DFT results

Task: estimate the HSE06+D3(BJ) result for interstitial O near the interface of amorphous HfO2 on monolayer WS2 (0.1 Å into the monolayer WS2 from interface 1, bonded to 1 S at charge 0, bonded to 1 H + 1 Hf at charge -2) (remark: one site in one model; a metastable level; this method missed its lab check).
Answer: 0/-1 transition energy above the valence-band top of single-layer WS2 1.94 eV, depth of the (0/-1) trap level below the conduction band edge of monolayer WS2 0.13 eV, thermodynamic charge-state transition energy (0/-1) measured from the valence band top of amorphous HfO2 3.20 eV and (0/-1) charge transition level below the CBM of amorphous HfO2 2.36 eV